| formula | case | method | remark | result |
|---|---|---|---|---|
| SiI2 adsorbed on RhSi(011) (MnP type, b < a < c setting) with Si termination | - | rev-vdW-DF2 | this method missed its lab check; some starts fell apart, so it may be short-lived | ΔE_ads (negative for stable adsorption) -3.05 eV; reaction energy to form it from the gases HI, SiH4 and H2 -3.14 eV |
| HF on fully dehydroxylated α-quartz SiO2(0001), closed by siloxane bridges | adsorbed as the whole molecule, 0.70 per square nanometre | HSE06-D3//r²SCAN+rVV10 | not checked against measurements | binding energy to the surface (negative if bound) -0.22 eV |